DFT results

* MgSeTe₃Zn₃ in R3m, rhombohedral: DFT (PBEsol) electron effective mass 0.10 m_0
* K₃SSe₃Ta in Cm, monoclinic: HSEsol (remark: doubtful) electron effective mass 2.11 m_0
* Au₂Hg₂S₅Sc₂Te in P1, triclinic: HISS (remark: doubtful) electron effective mass 0.77 m_0
* CdMg₂S₄Zn in R3m, rhombohedral: DFT-LDA electron effective mass 0.27 m_0